First-principles data

Task: estimate the r²SCAN+rVV10 result for the In_B defect in h-BN in P63/mmc.
Answer: distance from the In atom to its nearest neighbour, N (charge -2) 2.11 Å and displacement of the In atom from the lattice site (charge -2) 1.06 Å

Q: What does r2SCAN meta-GGA give for the In_B defect in Al7BN8 in Cm (ordered alloy)?
A: The distance from the In atom to its nearest neighbour, N (charge 0) is 2.12 Å, the displacement of the In atom from the lattice site (charge 0) is 0.09 Å, the distance from the In atom to its nearest neighbour, N (charge -2) is 2.22 Å and the displacement of the In atom from the lattice site (charge -2) is 0.26 Å.

Q: What does r2SCAN meta-GGA give for the In_Si defect in alpha-Si3N4 (Wyckoff position 6c, coordinated by 4 N at an average distance of 1.74 Å)?
A: The distance from the In atom to its nearest neighbour, N (charge +1) is 2.05 Å, the displacement of the In atom from the lattice site (charge +1) is 1.64 Å, the distance from the In atom to its nearest neighbour, N (charge 0) is 1.98 Å, the displacement of the In atom from the lattice site (charge 0) is 0.21 Å, the distance from the In atom to its nearest neighbour, N (charge -1) is 2.00 Å and the displacement of the In atom from the lattice site (charge -1) is 0.12 Å.

Q: What does r2SCAN meta-GGA give for In on Al's site in YAl3N4 in Cm (an ordered alloy, on the 2a site with 4 N neighbours at a mean 1.96 Å)?
A: The distance from the In atom to its nearest neighbour, N (charge 0) is 2.14 Å, the displacement of the In atom from the lattice site (charge 0) is 0.05 Å, the distance from the In atom to its nearest neighbour, N (charge -2) is 2.27 Å and the displacement of the In atom from the lattice site (charge -2) is 0.14 Å.